First-principles data

Compound	Method	Remark	Result
the gas-phase reaction TaCl4(OtBu) → TaCl4 + OtBu	PBE0-D3(BJ)	not checked against measurements	bond strength as the dissociation enthalpy at T = 298 K 391.8 kJ mol⁻¹; ΔS_rxn at 298 K and 1 bar 184 J/(mol K)
gas-phase reaction MnCp(CO)2(SMe2) → MnCp(CO)2 + Me2S	r²SCAN-D4//PBE0-D3(BJ)	this method missed its lab check; a ground state's spin is unsure	bond strength as the dissociation enthalpy at T = 298 K 153.4 kJ mol⁻¹
gas-phase reaction WCl4 → WCl3 + Cl	r²SCAN-D4//PBE0-D3(BJ)	-	bond strength as the dissociation enthalpy at T = 298 K 385.8 kJ mol⁻¹
gas-phase reaction Ti(NiPr2)(OMe)3 → Ti(OMe)3 + NiPr2	r²SCAN-D4//PBE0-D3(BJ)	not checked against measurements	bond strength as the dissociation enthalpy at T = 298 K 292.0 kJ mol⁻¹